According to r2SCAN+rVV10, the etch step (*O)SiF3 + Cl(g) → *O• + SiClF3(g) (Cl• breaking the last Si-O back bond, from the Si side; once the site has reacted with 1 HF) on amorphous SiO$_{2}$ with 4.1 F/nm² (Si site with initial d(Si–F) = 1.56, 1.56, 1.57 Å and d(Si–O) = 1.60 Å, 1.45 nm² supercell) (remark: one patch of a glass that a learned potential made; one site of one small amorphous model; the surface is metastable, as it has a lower form) has a ZPE correction to E$_{a}$ (from the adsorbed state) of -0.03 eV.

According to r2SCAN+rVV10, the reaction GeCl3* → GeCl2* + Cl* (decomposition of an adsorbed fragment; the group's Cl moves to a surface Ge atom that is two bonds from its site, and its Ge atom bonds to a surface Ge atom that is bonded to its site) at neighbouring atoms of two dimers in one row (Ge-GeCl3 and Ge-Cl) on clean Ge(001)-(2×1) apart from the reaction site (slab model with a 2.56 nm² lateral cell) (remark: other bonds change too; the surface rearranged as it relaxed) has a zero-point correction to the activation barrier, from the start of the path of -0.02 eV and a zero-point correction to ΔE$_{rxn}$ of 0.01 eV.

At the r2SCAN+rVV10 level, the reaction OH* + EtOH → OEt* + H2O (surface group's replacement) on monoclinic HfO$_{2}$(-111) hydroxylated to 2.3 terminal OH/nm² and 2.3 bridging OH/nm² (simulation box cross-sectional area: 1.31 nm2) (remark: the saddle covers only part of the step) shows a ZPVE correction to ΔE‡ referenced to the adsorbed reactants of -0.01 eV and a zero-point energy of the transition state relative to that of the isolated reactants of 0.05 eV.

According to r2SCAN+rVV10, the etch step Cl2(g) → 2 Cl (together on the site's own Si), with the surface's Ge-Si (the named bond) and Si-Cl parted, and Ge-Cl formed (the first reaction of Cl2 near the Si-Ge back bond of (*Ge)(*Si)SiCl2; once the site has reacted with 1 Cl2) on Si$_{0.5}$Ge$_{0.5}$(100)(2×1) with one Cl per dimer atom (periodic surface cell, 1.22 nm² in area) (remark: includes the strain of a crowded layer; one random arrangement of the alloy) has a ZPE correction to E$_{a}$ (from the adsorbed state) of -0.01 eV, a zero-point correction to the apparent activation barrier, measured from the separated reactants of 0.00 eV, a zero-point energy correction to the pre-reaction adsorption energy of 0.01 eV and a ZPE correction to the reaction energy (separated reactants → product) of 0.04 eV.